Compound; Case; Functional; Remark; log10(k_1/s⁻¹), forward step, T = 200 °C; log10(k_1/s⁻¹), forward step, T = 300 °C; log10(k_1/s⁻¹), forward step, T = 400 °C; Decadic logarithm of the reactive sticking coefficient at 300 °C in the absence of blocking by the layer
the reaction Ru(Me-amd)2(CO)2* → Ru(Me-amd)(CO)2* + Me-amd* on Ru(0001) precovered with 1.3 Me-amd per nm²; 1.59 nm² cell, Me-amd: N,N'-dimethylacetamidinate; harmonic transition-state theory on r2SCAN+rVV10//rev-vdW-DF2; "the same calculation in rev-vdW-DF2 missed its lab check on clean surfaces' barriers; the search may have missed a lower arrangement of the layer; may be too fast, as any rise to the separated fragments isn't counted"; 9.0; 9.7; 10.2; 0.0